| Formula | Case | Method | Remark | Decadic logarithm of the reverse reaction rate constant, k in s⁻¹, at 250 °C |
|---|---|---|---|---|
| bare W(110) slab | reaction Hf(NMe2)4 → C8H23HfN4* + H* (by C-H scission; Hf(NMe2)4 = tetrakis(dimethylamido)hafnium) at a full inhibitor layer of chlorotrimethylsilane (bound by SiMe3Cl → SiC3H9* + Cl*; 2.0 per nm²), 1.48 nm² cell, gas at 10 Pa | transition-state theory on rev-vdW-DF2//r2SCAN+rVV10 | not checked against measurements; a product has no bond to the surface, and might desorb; the inhibitors move aside, over an unknown barrier; with estimated vibrations | 10.1 |